Formula  Symmetry  Functional  Volume [A^3/atom]
NaAlSnTe3Se  P1  PET-OMat-S (machine-learned potential)  36.8